First-principles data

Formula; Case; Functional; Remark; Result
exchange reaction Ga(CH₃)₃(g) + Si₂H₆(g) → GaH(CH₃)₂(g) + CH₃SiH₂SiH₃(g); -; ωB97M-V//ωB97X-D3(BJ); not checked against measurements; singlet TS enthalpy relative to isolated reactants (T = 298 K) 110.2 kJ/mol
gas-phase reaction Sn(OEt)4 + NH3 → Sn(NH2)(OEt)3 + EtOH; -; ωB97M(2)//PBE0-D3(BJ); "not checked against measurements; the saddle lies below the separated products; the barrier from the reactants' complex may be much higher"; one-step activation enthalpy at 298 K relative to the separated reactants 10.3 kJ/mol
the gas-phase reaction Hf(MeCp)2(CH3)2 + Si(OH)(NH2)3 → Hf(OSi(NH2)3)(MeCp)(CH3)2 + MeCpH; "second reactant: a molecular model of a silanol on nitride; surface modeled: silicon nitride; MeCpH: 1-methylcyclopentadiene"; r²SCAN-D4//ωB97X-D3(BJ); "not checked against measurements; part of the path wasn't followed, so the barrier may be higher"; singlet TS enthalpy relative to isolated reactants (T = 298 K) 41.2 kJ/mol
gas-phase abstraction pathway from SiF₄ + H to SiF₃ + HF; -; PW6B95-D3(BJ)//ωB97X-D3(BJ); the same calculation in ωB97M-V missed its lab check on activation energies; ΔH‡(298 K) relative to separated reactants on the doublet surface 173.0 kJ/mol
gas-phase abstraction pathway from VCl₄ + H to VCl₃ + HCl; -; CCSD(T)//ωB97X-D3(BJ); "the same calculation in ωB97M-V missed its lab check on activation energies; its basis overbinds saddles with such heavy atoms, so the barrier is probably too low"; transition-state enthalpy relative to the separated reactants at 298 K for the triplet pathway 13.2 kJ/mol
gas-phase reaction Hf(OMe)3(OtBu) → Hf(OH)(OMe)3 + Me2C=CH2; -; CCSD(T)//PBE0-D3(BJ); not checked against measurements; enthalpy of activation at 298 K (one step) 264.5 kJ/mol
gas-phase oxygen atom transfer reaction WOCl₄ + CO → WCl₄ + CO₂; -; PW6B95-D3(BJ)//ωB97X-D3(BJ); "the same calculation in ωB97M-V missed its lab check on activation energies; part of the path wasn't followed, so the barrier may be higher; a far lower saddle may exist; strong spin-orbit coupling is left out"; singlet TS enthalpy relative to isolated reactants (T = 298 K) 145.9 kJ/mol
gas-phase reaction Ge(OtBu)4 + H2S → Ge(OtBu)3(SH) + tBuOH; -; ωB97M-V//PBE0-D3(BJ); "not checked against measurements; the barrier from the reactants' complex may be much higher"; "one-step activation enthalpy at 298 K relative to the separated reactants 105.1 kJ/mol; ΔG‡ (298 K, 1 bar), one step, relative to separated reactants 153 kJ/mol; ΔG‡ (500 K, 1 bar), one step, relative to separated reactants 184 kJ/mol; ΔG‡ (700 K, 1 bar), one step, relative to separated reactants 215 kJ/mol"
gas-phase reaction Si2Cl6 → SiCl4 + SiCl2; -; r²SCAN+rVV10//PBE0-D3(BJ); the same calculation in ωB97M-V missed its lab check on main-group barriers; activation enthalpy at 298 K (one step) 189.4 kJ/mol
gas-phase reaction Ta(NEt2)5 → Ta(NHEt)(NEt2)4 + C2H4; -; r²SCAN-D4//PBE0-D3(BJ); not checked against measurements; enthalpy of activation at 298 K (one step) 277.1 kJ/mol
gas-phase reaction MoOF4 + Si(NH2)4 → MoO(NH2)F3 + SiF(NH2)3; "second reactant: a molecular model of an amino group; surface modeled: silicon nitride"; PW6B95-D3(BJ)//ωB97X-D3(BJ); not checked against measurements; singlet TS enthalpy relative to isolated reactants (T = 298 K) -12.9 kJ/mol
the gas-phase abstraction CuI + CH3 → Cu + CH3I; -; PBE0-D3(BJ)//ωB97X-D3(BJ); "the same calculation in ωB97M-V missed its lab check on activation energies; the saddle lies below the separated products"; ΔH‡(298 K) relative to separated reactants on the doublet surface 7.1 kJ/mol
gas-phase reaction Bi(OiPr)3 → Bi(OH)(OiPr)2 + propene; -; ωB97M-V//PBE0-D3(BJ); not checked against measurements; "enthalpy of activation at 298 K (one step) 247.9 kJ/mol; one-step activation free energy at 298 K and 1 bar 243 kJ/mol; one-step activation free energy at 500 K and 1 bar 240 kJ/mol; one-step activation free energy at 700 K and 1 bar 236 kJ/mol"
the gas-phase reaction NiCp2 + HF → NiCpF + CpH; -; CCSD(T)//PBE0-D3(BJ); "not checked against measurements; the program warned about an electronic state; the barrier from the reactants' complex may be much higher"; one-step activation enthalpy at 298 K relative to the separated reactants 99.2 kJ/mol
the gas-phase reaction MoHF3 → MoF2 + HF; -; CCSD(T)//PBE0-D3(BJ); "not checked against measurements; a large T1 diagnostic; the products need a change of spin"; enthalpy of activation at 298 K (one step) 278.5 kJ/mol
gas-phase reaction AsH2(NEtMe) → AsH3 + MeN=CHMe; -; PBE0-D3(BJ)//ωB97M-V; not checked against measurements; enthalpy of activation at 298 K (one step) 248.2 kJ/mol
the gas-phase reaction HF + cyclo[OSiH2OSiH2] → HOSiH2OSiH2F; "second reactant: a molecular model of a siloxane ring of two Si; surface modeled: silica"; r²SCAN-D4//ωB97X-D3(BJ); not checked against measurements; singlet TS enthalpy relative to isolated reactants (T = 298 K) 14.6 kJ/mol
gas-phase reaction SbH2(vinyl) → SbH3 + C2H2; -; r²SCAN-D4//PBE0-D3(BJ); "not checked against measurements; the program warned about an electronic state"; enthalpy of activation at 298 K (one step) 282.1 kJ/mol
the gas-phase reaction GeH3(iBu) → GeH4 + Me2C=CH2; -; r²SCAN-D4//PBE0-D3(BJ); not checked against measurements; enthalpy of activation at 298 K (one step) 347.4 kJ/mol
the gas-phase reaction PH3 + HF → PH2F + H2; -; r²SCAN-D4//PBE0-D3(BJ); "not checked against measurements; the barrier from the reactants' complex may be much higher"; one-step activation enthalpy at 298 K relative to the separated reactants 240.3 kJ/mol
homogeneous gas-phase protolytic reaction between TaCl₅ and HI producing TaCl₄I and HCl; -; ωB97M-V//ωB97X-D3(BJ); this method missed its lab check on activation energies; singlet TS enthalpy relative to isolated reactants (T = 298 K) 30.6 kJ/mol
the gas-phase reaction Ta(OMe)5 + H2 → TaH(OMe)4 + MeOH; -; ωB97M-V//PBE0-D3(BJ); "not checked against measurements; the saddle lies below the separated products"; "one-step activation enthalpy at 298 K relative to the separated reactants 110.5 kJ/mol; ΔG‡ (298 K, 1 bar), one step, relative to separated reactants 148 kJ/mol; ΔG‡ (500 K, 1 bar), one step, relative to separated reactants 174 kJ/mol; ΔG‡ (700 K, 1 bar), one step, relative to separated reactants 202 kJ/mol"
the gas-phase reaction As(OEt)3 → As(OH)(OEt)2 + C2H4; -; PBE0-D3(BJ); not checked against measurements; "enthalpy of activation at 298 K (one step) 242.7 kJ/mol; activation entropy ΔS‡ at T = 298 K and p = 1 bar for a single step -7 J/(mol K)"
gas-phase reaction AlMe3 + NH3 → AlMe2(NH2) + CH4; -; CCSD(T)//PBE0-D3(BJ); "not checked against measurements; the barrier from the reactants' complex may be much higher"; one-step activation enthalpy at 298 K relative to the separated reactants 19.3 kJ/mol